{"formula": "TbCuSb2", "sg": "P4/nmm", "xc": "DFT-PBEsol", "formation energy per atom [eV/atom]": -0.67}
{"formula": "V2Nb3Ta2C7", "sg": "R3m", "xc": "r2SCAN+SOC", "remark": "doubtful: it includes the strain energy of another functional's geometry", "formation energy per atom [eV/atom]": -0.64}
{"formula": "SrZn2InGa", "sg": "Imm2", "xc": "BLYP", "remark": "doubtful: it includes the strain energy of another functional's geometry", "formation energy per atom [eV/atom]": -0.34}
{"formula": "Sc₄AsS₃", "sg": "I4/mmm", "xc": "PET-OMAD-S (machine-learned potential)", "formation energy per atom [eV/atom]": -1.89}
{"formula": "Pd₇Mo", "sg": "I4/mmm", "xc": "SevenNet-l3i5 (machine-learned potential)", "formation energy per atom [eV/atom]": -0.08}
{"formula": "Cd₈SeSTe₆", "sg": "Pm", "xc": "vdW-DF2", "remark": "doubtful: it includes the strain energy of another functional's geometry", "formation energy per atom [eV/atom]": -0.40}
{"formula": "zeta-Sn₃Cu₁₀", "sg": "P6₃/m", "xc": "MS0", "remark": "doubtful: it includes the strain energy of another functional's geometry", "formation energy per atom [eV/atom]": -0.03}
{"formula": "BaSrCa2Zr2Ti2O12", "sg": "R3m", "xc": "LAK", "remark": "doubtful: it includes the strain energy of another functional's geometry", "formation energy per atom [eV/atom]": -3.49}
{"formula": "Zr2PtGe2", "sg": "C2/m", "xc": "r2SCAN+SOC", "remark": "doubtful: it includes the strain energy of another functional's geometry", "formation energy per atom [eV/atom]": -0.94}
{"formula": "Co₆Fe₂Sc₅Zr₃", "sg": "C2", "xc": "DFT-r2SCAN", "formation energy per atom [eV/atom]": -0.26}
{"formula": "Mo₂V₂Si₇Ge", "sg": "Cm", "xc": "DFT-PBEsol", "formation energy per atom [eV/atom]": -0.52}
{"formula": "Co₂Rh", "sg": "P4/nmm", "xc": "DFT-HSE06", "remark": "doubtful: it includes the strain energy of another functional's geometry", "formation energy per atom [eV/atom]": -0.09}
{"formula": "Fe₂Ti₃Zr₆Hf₃Se₄", "sg": "P31m", "xc": "DFT-r2SCAN", "formation energy per atom [eV/atom]": -0.61}
{"formula": "Pd₂SiGeSe₆", "sg": "Cm", "xc": "SCAN", "remark": "doubtful: it includes the strain energy of another functional's geometry", "formation energy per atom [eV/atom]": -0.40}
{"formula": "PbThRb₂S₄", "sg": "P2/m", "xc": "DFT-r2SCAN", "formation energy per atom [eV/atom]": -1.66}
{"formula": "RuCs₂F₂I₂Br₂", "sg": "Fmmm", "xc": "DFT-PBEsol", "formation energy per atom [eV/atom]": -1.45}